Computed values

crystal; symmetry; case; theory; remark; weakest principal silicon-29 hyperfine coupling [MHz]; ²⁹Si A-tensor principal component of second-largest magnitude [MHz]; ²⁹Si principal hyperfine coupling constant of largest magnitude [MHz]
4H-silicon carbide; -; (Nᵢ + S_C) complex, 4H polytype, charge 0, spin 1/2, on the hexagonal site of C, about C1 symmetry, nucleus: Si with 4 C at 1.88 to 1.89 Å and 1 Si at 2.63 Å, 2.63 Å from the atom with the most spin; HSE06 hybrid DFT; "this charge is never the stable one; the isotropic part lacks core polarization"; 0.13; 7.10; 7.36
diamond cubic Si; Fd-3m; In on Si's site next to interstitial Co, charge 0, spin 1, about C3v symmetry, nucleus: Si with 4 Si at 2.35 to 2.36 Å, 4.52 Å from the atom with the most spin, mean of 3 alike; HSE06 hybrid DFT; the isotropic part lacks core polarization; -3.42; -3.55; -4.86